Fluorine replacing oxygen in triclinic C28H20Br2HgN8O2 (space group P-1) was studied in r2SCAN+rVV10 with HSE06 band edges (remark: further charges may be stable), where its zero phonon line (electron capture at charge +1) equals 1.65 eV, its relaxation energy (electron capture at charge +1) equals 0.37 eV, its mean phonon energy (electron capture at charge +1) equals 139 meV, its classical barrier to nonradiative capture (electron capture at charge +1) equals 1.11 eV, its emission peak if radiative (electron capture at charge +1) equals 1.28 eV and its emission width at 300 K (electron capture at charge +1) equals 0.54 eV. The (11-20) surface of hexagonal BaSn3O4 (barium tin oxide) (space group P-62c) (Sn termination above Sn and 2 O, from the bulk band edges) was studied in HSE, where its ionization energy equals 5.46 eV.